Computed values

Within r2SCAN+rVV10, Sb incorporated on the In sublattice in AlIn₃As₄ (space group P-43m) (ordered alloy) is found to have a d_NN(Sb–As) at q = 0 of 2.77 Å and an off-center displacement of Sb (charge state 0) of 0.01 Å. Within PBEsol ΔSCF on r2SCAN geometries, As on O's site in alpha-quartz SiO2 (space group P3221) (charge -1, atom: O with 2 Si at 1.59 to 1.64 Å, 3.0 Å from the defect) (remark: such values missed their lab check) is found to have an O 1s core-level shift relative to the perfect crystal of -1.43 eV. Within r2SCAN+rVV10//rev-vdW-DF2, GeBr₄(s) (molecular crystal in the P21/c structure, primitive cell of 4 formula units) (remark: the same calculation in rev-vdW-DF2 missed its lab check on differences between like compounds; melting and decomposition are ignored) is found to have a decimal logarithm of the saturated vapour pressure in Pa at -50 °C of -0.1, a decimal logarithm of the saturated vapour pressure in Pa at 0 °C of 2.4, a decimal logarithm of the saturated vapour pressure in Pa at 25 °C of 3.3, a decimal logarithm of the saturated vapour pressure in Pa at 50 °C of 4.0 and a subl. temp. (VP = 1 mmHg) of 267 K. the gas-phase reaction MoOF4 + SiH(OSiH3)3 → MoH(OSi(OSiH3)3)F4 (second reactant: a molecular model of a hydride; surface modeled: silica) was studied in PW6B95-D3(BJ)//ωB97X-D3(BJ) (remark: not checked against measurements), where its enthalpy change of the reaction at 298 K equals -4.9 kJ mol⁻¹.